| crystal | space group | theory | net spin moment [μ_B/atom] |
|---|---|---|---|
| strontium magnesium telluride (SrMgTe2) | #164 | r²SCAN+rVV10 | 0.00 |
| magnesium zirconium oxide (Mg3ZrO5) | #63 | r²SCAN | 0.00 |